## WMo2Cr3 [Cmmm]
r2SCAN meta-GGA results
mean interband ε2 from 800 to 2500 nm: 35

## Nb4Ir5Ga [Pmmm]
r2SCAN meta-GGA results
mean interband ε2 from 800 to 2500 nm: 38